Calculated properties

We ran AM05 on BAlN₂ [P4̄m2, #115] and found that its mean atomic volume is 8.1 A^3/atom.